DFT results

α-Al2O3 (R-3c), N on O's site next to interstitial Cu, charge +3, spin 3/2, about C1 symmetry, nucleus: Cu with 5 O at 1.91 to 1.98 Å, 1 N at 1.93 Å and 1 Al at 2.28 Å, part of the defect, 1.93 Å from the atom with the most spin
functional: PBEsol on HSE06 geometries
net unpaired spin inside the atomic Voronoi polyhedron: 0.844 electrons

TaN (P-6m2), Mn migration by the interstitial mechanism
functional: r²SCAN
Bader charge on Mn in the most stable configuration: -0.17 e
Mn magnetic moment in the lowest-energy configuration: 0.39 μ_B
ΔV_rel (ground state): 15.1 Å^3
d_min(Mn-N) in the lowest-energy configuration: 1.78 Å
d_min(Mn-Ta) in the lowest-energy configuration: 2.28 Å

Ru(0001) with no preadsorbed species, band of the antisymmetric deformation of CH3 bonded to three Ru (2 modes per cell) at the reacting site after the step NMe2* → NMe* + CH3* (earlier: NMe2 is adsorbed alone), in-plane cell area of 1.0 nm²
functional: r2SCAN+rVV10
remark: such values missed their lab check in r2SCAN+rVV10; the product may have lower forms
harmonic frequency ω of the band's lowest-frequency mode: 1316 1/cm
upper end of the band's harmonic frequency range: 1326 1/cm

Zn2SnO4 (P4122) with In on 12.5% of the Zn sites (3.1×10²¹ cm⁻³), periodic array of neutral dopants, site beside 4 O, at the undoped r2SCAN lattice, site symmetry 2, no spin-orbit coupling
functional: TASK on r2SCAN geometries
remark: the same calculation in HSE06 missed its lab check; another form is close in energy, and other methods may prefer it
calculated electron-induced band gap change in the pristine host (jellium model, equal carrier density): -0.104 eV
blue shift of the absorption edge of the undoped host at the same electron concentration in jellium: 1.738 eV
optical effective mass m*_opt of the dopant-free host with as many extra electrons and a uniform neutralizing background: 0.605 m0
unscreened ωp of the jellium-compensated pristine host at equal electron concentration: 2.65 eV

InP (space group F-43m) doped with 6.1×10²⁰ cm⁻³ Zr occupying 3.12% of the In sublattice, neutral dopant superlattice, lattice fixed at the undoped r2SCAN+rVV10 value, -42m site, without SOC
functional: LAK on r2SCAN geometries
remark: not checked against measurements; another form is close in energy, and other methods may prefer it
CBM weight on Zr: 0.2 %
conduction-band-edge spin splitting ΔEc (minority − majority): 0.006 eV

initially bare Ir(111), after adsorbing 11.8 O per nm², 0.76 nm² cell
functional: r2SCAN+rVV10
remark: a rebuilt layer, which a real surface needn't reach; from a provisional projection
back-bond strength as mean ICOHP before modification, Ir–Ir bonds that stay intact at surface Ir bonding to 2 added O: -1.53 eV
⟨ICOHP⟩ of intact Ir–Ir backbonds, after modification, surface Ir with 2 added O: -1.27 eV

InAlP₂ in the P-4m2 structure with 3.12% substitution of In by C (3.4×10²⁰ cm⁻³), ordered-alloy crystal, periodically repeated neutral dopant, fixed undoped r2SCAN cell, mirror-only (m) site, no spin–orbit coupling
functional: TASK on r2SCAN geometries
remark: not checked against measurements; another form is close in energy, and other methods may prefer it
separation above the conduction band edge of the valley at 0.21 of the way from Γ to Z, undoped host: 0.113 eV
R electron valley energy relative to the conduction band bottom in the undoped host: 0.117 eV
change on doping of the conduction-band valley energy at R relative to EC: 0.013 eV

w-aluminum nitride, titanium at the aluminum position paired with carbon at the nitrogen position, charge -1, spin 1/2, about Cs symmetry, nucleus: Al with 1 C at 1.89 Å and 3 N at 1.90 to 1.91 Å, 3.14 Å from the atom with the most spin, mean of 2 alike
functional: DD-PBE0 on HSE06 geometries
aluminum-27 nuclear quadrupole coupling eQV_zz/h: -7.76 MHz
net unpaired spin inside the atomic Voronoi polyhedron: 0.003 electrons

the first transition state in the aqueous cleavage of the Si-O bond of Si(OH)3-OSi(CH3)3 (a cluster model of a silylated oxide or low-k film) by OH⁻, 3 further explicit waters, etchant at 1 mol/L, associative path; at this point: Si-O forms
functional: ωB97M-V/SMD//B3LYP-D4
Si-O Wiberg bond order (bond to the leaving group): 0.66
intrinsic atomic orbital (IAO) charge on the Si center: 1.88 e
IAO charge on the leaving O: -1.02 e
Wiberg bond order (WBO) of the forming silicon–oxygen bond: 0.23

Ga-site-doped GaN (P63mc, [Zr]/([Zr]+[Ga]) = 6.25%, N_Zr = 2.7×10²¹ cm⁻³), periodic dopants in the neutral charge state, lattice vectors of the r2SCAN-relaxed undoped host, spin-orbit effects omitted
functional: TASK on r2SCAN geometries
remark: not checked against measurements; dopant states pin the Fermi level, so the carrier count is an estimate
electron–dopant coupling strength (RMS matrix element × cell volume, Δk = 0.61 Å⁻¹, 1.21 eV from the CB edge): 26 eV Å³

Si(111) (top Si atoms each bonded to one OH) after replacing 7.8 OH/nm² with Cl, surface area of 1.15 nm² per cell
functional: r2SCAN+rVV10
average Bader charge on added Cl atoms coordinated to 1 Si: -0.75 e
average Cl-Si distance for added Cl with 1 bonded Si neighbors: 2.062 Å

BP on WSSe (Se-W-S from the bottom) in AbA Ca stacking, stacking notation starts at the bottom, capitals mark anions, common in-plane lattice imposed on the layers
functional: optB86b-vdW
remark: not checked against measurements
VBM energy with the top-side vacuum level set to zero: -5.321 eV
vacuum-aligned CBM (top-side vacuum reference): -4.345 eV

ordered Hf₀.₅Zr₀.₅O₂ (Pc), oxygen vacancy paired with lanthanum at the zirconium position, polar orthorhombic phase, Hf and Zr in alternate (001) planes, charge 0, spin 1/2, on the O site with 1 Hf and 2 Zr at a mean 2.11 Å, about C1 symmetry, nucleus: Hf with 6 O at 2.04 to 2.20 Å, with the most spin
functional: PBEsol on HSE06 geometries
net unpaired spin inside the atomic Voronoi polyhedron: 0.239 electrons

bare Rh(111), C atom (bonded to 3 H and Si; one of 3 alike) of intact adsorbed SiMe3(OH), coverage 1.01 per nm²
functional: r2SCAN+rVV10
smallest bond length d(C–H): 1.09 Å
longest C-H bond distance: 1.10 Å
internuclear distance of the carbon-silicon bond: 1.85 Å
z coordinate relative to the highest non-hydrogen atom of the slab without adsorbate: 3.4 Å

amorphous In-Ga-Zn oxide (In:Ga:Zn = 2:1:1), O atom (bonded to 1 In, 1 Ga and 1 Zn at 1.83 to 2.10 Å), defect-free, quenched sample 8
functional: r2SCAN with semicore states
remark: such values missed their lab check; a learned potential made the glass
¹⁷O C_Q: 5.41 MHz

bixbyite indium(III) oxide (Ia3̄), indium vacancy paired with nitrogen at the oxygen position, charge 0, spin 1, on the In site with 6 O at a mean 2.19 Å, about C1 symmetry, nucleus: In with 5 O at 2.12 to 2.16 Å, 3.42 Å from the atom with the most spin
functional: DD-PBE0 on HSE06 geometries
indium-115 quadrupole coupling constant eQV_zz/h: 251 MHz
net unpaired spin inside the atomic Voronoi polyhedron: 0.010 electrons

1L SnSiSeTe (SnS-type, top Si/Se, bottom Sn/Te), polar input structure, geometry optimized
functional: r2SCAN+rVV10
remark: not checked against measurements; the polarization's branch is taken from another method; another form is lower than the polar one
in-plane polarization P_2D: 481 pC/m
cation effective charge over the full polar displacement: 4.4 e

monoclinic hafnia (P2₁/c), interstitial copper atom paired with tin at the hafnium position, charge 0, spin 1/2, about C1 symmetry, nucleus: O with 3 Hf at 2.12 to 2.26 Å and 1 Sn at 2.21 Å, 2.21 Å from the atom with the most spin
functional: PBEsol on HSE06 geometries
remark: this charge is never the stable one
isotropic hyperfine parameter a for ¹⁷O: -51.8 MHz
¹⁷O anisotropic HFCC A_aniso (A∥ = A_iso + 2A_aniso): -6.38 MHz
¹⁷O nuclear quadrupole coupling e²Qq/h: -2.02 MHz
net unpaired spin inside the atomic Voronoi polyhedron: 0.054 electrons

gas-phase dissociative electron attachment e⁻ + RhCp(CO)(thf) → Rh(CO)(thf)⁻ + Cp, thf: tetrahydrofuran
functional: r2SCAN-D4//ωB97X-D3(BJ)
remark: not checked against measurements
reaction threshold energy from thermochemistry at 0 K: 1.89 eV

gas-phase [Cu(iPr-amd)] + O ⟶ [Cu(CH₃CH(CH₃)NC(CH₂)NCH(CH₃)CH₃)] + OH, iPr-amd: N,N'-diisopropylacetamidinate
functional: r2SCAN-D4//ωB97X-D3(BJ)
remark: the same calculation in ωB97M-V missed its lab check on transition metals' reaction enthalpies
ΔrH(298 K): -57.6 kJ mol⁻¹

amorphous In-Ga mixed oxide with a molar In-to-Ga ratio of 1:1, O atom (bonded to 1 In and 2 Ga at 1.88 to 2.26 Å) (the higher in coupling of 2 such), sample 5, generated by quenching, no defect introduced
functional: r2SCAN with semicore states
remark: such values missed their lab check; a learned potential made the glass
¹⁷O C_Q: 5.17 MHz

zinc-blende silicon carbide, native silicon interstitial, 3C polytype, charge +3, spin 1/2, about C3v symmetry, nucleus: Si with 4 C at 1.82 to 1.83 Å and 6 Si at 2.38 to 2.40 Å, part of the defect and with the most spin
functional: HSE
remark: the cell is far too small for this state; the isotropic part lacks core polarization
eigenvalue of A(²⁹Si) closest to zero: -0.23 MHz
²⁹Si A-tensor principal component of second-largest magnitude: -0.23 MHz
silicon-29 hyperfine interaction along the principal axis of strongest coupling: -7.24 MHz

wurtzite GaN (P63mc), Be on Ga's site next to Mg on Ga's site, charge -1, spin 1/2, about C1 symmetry, nucleus: Ga with 4 N at 1.94 to 1.96 Å, 1.96 Å from the atom with the most spin
functional: DD-PBE0 on HSE06 geometries
remark: the isotropic part lacks core polarization
isotropic hyperfine parameter a(⁶⁹Ga): -95.9 MHz
Ga-69 dipolar hyperfine constant A_dip (A∥ = A_iso + 2A_dip): -1.23 MHz

MgAl2O4 (Fd-3m), spinel structure, in tension along [110], other stresses relaxed
functional: GGA-PBEsol
remark: the same calculation in r2SCAN missed its lab check; in r2SCAN an instability sets in before the peak
theoretical tensile strength, taken at the first true-stress peak: 30.5 GPa